GaSnTaO6 [Pna21] by r²SCAN+rVV10 -> formation energy per atom -2.46 eV per atom
ZrGe7 [R-3m] by r²SCAN -> formation energy per atom 0.12 eV per atom